DFT results

Formula; System; Functional; Adsorption energy (negative if bound) [eV]
benzotriazole adsorbed on bare monoclinic ZrO2(-111); intact molecule, surface coverage 0.75 nm^-2; ωB97M-V//r2SCAN+rVV10; -1.79